Relaxed structures from a DFT study of Ca on Al's site next to Ge on Al's site in AlN (P63mc)

They can include metastable forms, forms that only their symmetry keeps from distorting, and reference structures, such as a clean host or a free molecule. Many lattices were held, and may come from another functional. Learned potentials proposed many of the starting structures, and made any amorphous part.

A supercell with the defect (78 Al, 1 Ca, 1 Ge and 80 N atoms, charge -1, net moment 1 μB), relaxed in HSE06:
160
Lattice="-12.4285 0 0 6.2142 -5.3817 9.9579 -1.5536 13.4542 0" pbc="T T T"
Al -9.34 1.757 0
Al -10.852 4.493 0.006
Al -12.409 7.141 0.007
Al -9.302 7.156 0.001
Al -6.229 7.16 0.003
Al -1.458 9.85 0.002
Ge -12.205 12.61 0.044
Al -9.343 12.564 0.009
N -7.776 -0.903 1.914
N -4.667 -0.897 1.905
N -9.339 1.787 1.908
N -6.224 1.788 1.896
N -3.111 1.801 1.907
N -0.005 1.799 1.902
N -10.87 4.488 1.912
N -7.771 4.479 1.901
N -4.668 4.487 1.901
N -1.556 4.488 1.897
N -9.316 7.169 1.903
N -6.22 7.167 1.906
N -3.104 7.181 1.895
N 0.01 7.167 1.908
N -10.871 9.865 1.895
N -7.771 9.866 1.902
N -4.663 9.866 1.903
N -1.546 9.866 1.904
N -10.912 -0.923 2.031
N -1.562 -0.898 2.195
Al -10.892 0.903 2.522
Al -7.78 0.893 2.489
Al -4.661 0.895 2.485
Al -1.559 0.909 2.549
Al -9.322 3.581 2.489
Al -6.218 3.581 2.48
Al -3.109 3.591 2.485
Al -0.002 3.593 2.49
Al -10.864 6.278 2.504
Al -7.77 6.272 2.497
Al -4.657 6.281 2.478
Al -1.552 6.279 2.482
Al -9.319 8.962 2.491
Al -6.214 8.969 2.478
Al -3.106 8.977 2.48
Al 0.003 8.967 2.489
Al -10.869 11.652 2.523
Al -7.77 11.665 2.486
Al -4.679 11.658 2.542
Al -1.581 11.634 2.593
N -9.316 -1.794 4.409
N -6.223 -1.782 4.381
N -3.145 -1.809 4.437
N -7.773 0.898 4.393
N -4.66 0.899 4.392
N -1.554 0.935 4.445
N 1.549 0.907 4.418
N -9.315 3.585 4.387
N -6.215 3.581 4.376
N -3.102 3.592 4.384
N 0.002 3.595 4.389
N -7.767 6.278 4.399
N -4.651 6.275 4.374
N -1.548 6.276 4.376
N 1.569 6.282 4.408
N -9.326 8.96 4.393
N -6.215 8.971 4.371
N -3.104 8.972 4.382
N -0.001 8.966 4.381
N 0.012 -1.821 4.477
Al -1.567 -0.896 4.947
Al -6.201 7.181 4.949
Al -7.769 9.878 4.947
Al -7.768 -0.896 4.988
Al -4.674 -0.895 4.995
Al 1.555 -0.897 4.999
Al -9.32 1.798 4.991
Al -6.214 1.79 4.976
Al -3.114 1.804 4.995
Al 0 1.809 5.007
Al -7.762 4.478 4.974
Al -4.66 4.476 4.954
Al -1.551 4.488 4.98
Al 1.559 4.479 4.974
Al -9.31 7.175 5.024
Al -3.097 7.177 4.959
Al 0.001 7.176 4.971
Al -1.55 9.847 5.009
Al -4.662 9.86 4.982
Al 1.545 9.865 4.977
N -6.211 -3.558 6.821
N -4.655 4.458 6.842
N -6.164 7.196 6.83
N -3.088 7.178 6.846
N -3.098 -3.591 6.872
N 0.001 -3.598 6.898
N 3.081 -3.573 6.855
N -7.772 -0.892 6.887
N -4.662 -0.892 6.889
N -1.56 -0.898 6.873
N 1.553 -0.882 6.894
N -6.21 1.783 6.875
N -3.109 1.795 6.89
N 0.002 1.799 6.897
N 3.113 1.803 6.892
N -7.749 4.475 6.867
N -1.548 4.488 6.882
N 1.56 4.464 6.858
N -0.009 7.185 6.853
N -9.293 7.176 6.957
Al -4.626 6.254 7.403
Al -6.228 8.994 7.41
Al -6.214 -1.784 7.476
Al -3.106 -1.799 7.466
Al -0.006 -1.792 7.456
Al 3.1 -1.786 7.477
Al -7.765 0.901 7.474
Al -4.656 0.895 7.476
Al -1.554 0.889 7.463
Al 1.556 0.908 7.479
Al -6.199 3.574 7.466
Al -3.099 3.586 7.471
Al 0.004 3.59 7.482
Al 3.12 3.604 7.471
Al -7.668 6.27 7.458
Al -1.551 6.285 7.479
Al 1.518 6.256 7.462
Al -3.107 8.962 7.464
Al 0.004 8.965 7.476
Al 3.106 9.039 7.453
N -4.733 -4.382 9.286
N 4.643 -4.175 9.272
N -4.517 6.148 9.265
N -7.383 6.183 9.305
N 1.33 6.15 9.285
N -1.555 -4.483 9.357
N 1.554 -4.482 9.376
N -3.105 -1.812 9.375
N -0.002 -1.792 9.366
N -6.201 -1.707 9.373
N 3.072 -1.729 9.372
N -4.637 0.891 9.374
N -1.551 0.87 9.368
N 1.554 0.925 9.378
N 4.659 0.916 9.373
N -6.166 3.52 9.366
N -0.022 3.546 9.378
N -3.075 3.55 9.368
N 3.137 3.632 9.375
N -1.592 6.286 9.376
Al -0.003 -3.59 9.947
Al -6.248 -3.488 9.946
Al -4.626 4.424 9.945
Ca 3.161 7.185 9.914
Al 3.089 -3.522 9.952
Al -1.559 -0.916 9.955
Al 1.533 -0.869 9.956
Al 4.646 -0.876 9.952
Al 3.114 1.822 9.953
Al -1.551 4.491 9.952
Al 1.518 4.467 9.952
Al -0.036 7.158 9.952
